Computed values

* Sn_In with added H near the a-HfO<sub>2</sub>/a-In<sub>3</sub>GaZn<sub>2</sub>O<sub>8</sub> interface, 6.6 Å into the a-In<sub>3</sub>GaZn<sub>2</sub>O<sub>8</sub> from interface 1: hybrid DFT (HSE06) (remark: one site in one model; not checked against measurements) binding energy (positive if bound) relative to interstitial H 6.3 Å into the amorphous In3GaZn2O8 (Fermi level at the VBM of amorphous In3GaZn2O8) 0.00 eV, binding energy (positive if bound) relative to interstitial H 6.3 Å into the amorphous In3GaZn2O8 (Fermi level at mid-gap of amorphous In3GaZn2O8) 0.00 eV, binding energy (positive if bound) relative to interstitial H 6.3 Å into the amorphous In3GaZn2O8 (Fermi level at the CBM of amorphous In3GaZn2O8) 0.00 eV
* gaseous SnH2(NH2), name: amidodihydridotin: ωB97M-V without VV10//ωB97X-D3(BJ) dipole moment 1.31 D
* 2H-MoSe2 (space group P63/mmc), interstitial Cl: DD-RSH-CAM (remark: a lower state may be missing; this method missed its lab check) transition level above valence band (+1/-1) 0.28 eV, transition level below conduction band (+1/-1) 1.11 eV
* the reaction O2* → 2 O* on Ru(0001) precovered with 11.8 O per nm², 1.02 nm² cell: RPBE//rev-vdW-DF2 (remark: not checked against measurements) reaction energy (each species adsorbed separately) -2.56 eV
* gas-phase cleavage of the parent ion HfCl<sub>4</sub>(OH<sub>2</sub>)⁺ into the fragment ion HfCl<sub>3</sub>(OH<sub>2</sub>)⁺ and atomic Cl: ωB97M-V//ωB97X-D3(BJ) (remark: not checked against measurements) dissociation energy at 0 K 1.03 eV
* Bi-doped 3C-SiC (F-43m) with 6.25% of the Si sites substituted (3.0×10²¹ cm⁻³), periodic charge-neutral doping, pristine r2SCAN lattice constants, SOC not included: DFT (r2SCAN) (remark: not checked against measurements) number of free electrons per dopant 1
* polar orthorhombic (Pca21) HfO2 with Al on 3.12% of the cation sites and Nb on 3.12% of the cation sites, stress-free, one quasi-random Hf30AlNbO64 cell: r2SCAN+rVV10 (remark: not checked against measurements) Hill bulk modulus 218 GPa, Hill shear modulus 116 GPa
* bare W(110), reaction [C5H7O2]* + Ta(NMe2)5 → NMe2* + [C5H7O2]Ta(NMe2)4* (Ta(NMe2)5 = pentakis(dimethylamido)tantalum) at a full inhibitor layer of acetylacetone (enol) (bound by Hacac → C5H7O2* + ½ H2; 2.7 per nm²), less one molecule per cell,, 1.48 nm² cell, gas at 10 Pa: transition-state theory on optB88-vdW//r2SCAN+rVV10 (remark: not checked against measurements; from a constrained structure, not a true saddle; the final products' energy is unknown; with estimated vibrations) log10 of the net rate per site in s⁻¹, ignoring competing reactions (150 °C) -32.7, log10 of the net rate per site in s⁻¹, ignoring competing reactions (250 °C) -27.7, log10 of the net rate per site in s⁻¹, ignoring competing reactions (350 °C) -24.2